Q: What does r2SCAN meta-GGA give for the Mössbauer hyperfine parameters of 193Ir in IrMn2Si (I-4m2)?
A: The Ir quadrupole splitting is 1.54 mm/s, the principal EFG component V_zz at the Ir site is 9.72 ×10²¹ V/m² and the asymmetry parameter η of the Ir EFG tensor is 0.40.

Q: What does r2SCAN meta-GGA give for the Mössbauer hyperfine parameters of 197Au in Au2BiPd3 (P-3m1)?
A: The Au quadrupole splitting is -0.08 mm/s, the principal EFG component V_zz at the Au site is -0.71 ×10²¹ V/m² and the asymmetry parameter η of the Au EFG tensor is 0.00.